First-principles data

We ran G0W0+BSE on tetragonal SnCa$_2$GeO$_6$ (I4/m, No. 87) and found that its reflectance at 589 nm is 11.22 % and its RI at 589 nm is 2.007.